Calculated properties

Formula, Symmetry, Method, Energy of mixing from Zn2GeO4 and Zn2SnO4 in the Imma structure [meV/atom]
Zn4SnGeO8, C2/m, DFT (r2SCAN), -2.358